* WC-type NbN, Y substitutional on Nb, 1 in 18: MACE-MPA-0 (machine-learned potential) energy of substitution 0.78 eV
* rhombohedral Cd3Zn4Te7 (R3m), neutral Cd monovacancy (site 3 of 3), 42-atom cell: HSE06 (remark: doubtful: the run may have ended in a false, metastable or unconverged electronic or spin state) theoretical largest energy gap near the Fermi level 1.365 eV
* tetragonal CaNi2SiAs (I4mm): PBEsol+DMFT largest paramagnetic-state d-shell local moment at long times 0.075 Bohr magnetons, maximum instantaneous local moment of a d shell 0.965 Bohr magnetons
* tetragonal YOCl (P4/nmm), (100) surface, 3.9 Å film: LDA VBM depth below vacuum 7.52 eV
* trigonal TaW2CN2 (P3m1), neutral N monovacancy (next to 3 Ta and 3 W), 24-atom cell, from the pure elements: LAK (remark: doubtful: it includes the strain energy of another functional's geometry) ΔEf 2.57 eV
* cubic TiNi5 (F-43m): SevenNet-l3i5 (machine-learned potential) Hill-averaged Poisson ratio 0.352, polycrystalline longitudinal sound velocity 6.390 km/s, shear sound speed (polycrystalline) 3.057 km/s, ΘD (elastic) 450.3 K
* MnP-type WP (Pnma), (110) surface, 4.2 Å film: PBEsol work function 4.67 eV
* RbKZnGe (Amm2), neutral Zn vacancy, 32-atom cell: r²SCAN+rVV10 (remark: doubtful) total magnetic moment per cell 0.250 Bohr magnetons, maximum atom-resolved spin moment 0.029 Bohr magnetons
* trigonal NbW3S7Se (P3m1): rev-vdW-DF2 electronic density of states near the Fermi level (within about 0.4 eV) 0.216 states/eV per atom
* Pd3Mg (Fmmm): r2SCAN ΘD (elastic) 303.1 K
* hexagonal Ta4Cu3 (P6/mmm): HSE06 ΔHf 0.08 eV per atom
* tetragonal LaZnGe (I-4m2): r2SCAN electronic density of states near the Fermi level (within about 0.4 eV) 0.512 states/eV per atom, shear modulus (VRH average) 54.96 GPa, modulus of elasticity (Hill average) 132.4 GPa, C11 136.1 GPa, C12 43.61 GPa, C13 36.28 GPa